Task: estimate the PET-OMat-S (machine-learned potential) result for a (001)-oriented W3Cr2 surface (No. 123) (7.6 Å thin film).
Answer: E_surf 3.75 J m-2